## amorphous In-Zn mixed oxide with a molar In-to-Zn ratio of 1:2, O atom (bonded to 2 In and 2 Zn; to 1 In and 3 Zn without the defect; 3.75 Å from the defect) at interstitial H (charge -1; as a hydroxyl; nearest metals Zn at 2.5 Å, Zn at 2.5 Å, In at 2.7 Å, In at 2.9 Å and Zn at 3.0 Å)
r2SCAN results
remark: such values missed their lab check; a learned potential made the glass; it may ionize in a larger cell; metals trap two of the electrons, and in HSE06 such forms are almost never as stable as charge +1; includes a lasting rearrangement of the glass
nuclear quadrupole coupling constant C_Q of ¹⁷O: 3.64 MHz
quadrupole asymmetry parameter η: 0.53

## amorphous In-Ga-Zn oxide (In:Ga:Zn = 2:3:1), O atom (bonded to 3 In and 1 Ga at 1.92 to 2.63 Å), defect-free, quenched sample 4
LAK on r²SCAN geometries results
remark: such values missed their lab check; a learned potential made the glass
nuclear quadrupole coupling constant C_Q of ¹⁷O: 2.34 MHz

## amorphous In-Ga mixed oxide with a molar In-to-Ga ratio of 2:1, O atom (bonded to 2 In and 1 Ga at 1.82 to 2.35 Å), quenched sample no. 8, free of defects
r²SCAN with semicore states results
remark: such values missed their lab check; a learned potential made the glass
nuclear quadrupole coupling constant C_Q of ¹⁷O: -3.73 MHz

## amorphous In-Zn mixed oxide with a molar In-to-Zn ratio of 2:1, O atom (bonded to 3 In and 1 Zn; 3.82 Å from the defect) at an O vacancy (charge +2; the missing O was bonded to 3 In and 1 Zn; nearest metals In at 2.3 Å, In at 2.5 Å, In at 2.6 Å, In at 2.8 Å and Zn at 2.9 Å)
r2SCAN results
remark: such values missed their lab check; a learned potential made the glass; includes a lasting rearrangement of the glass
nuclear quadrupole coupling constant C_Q of ¹⁷O: 2.50 MHz
quadrupole asymmetry parameter η: 0.41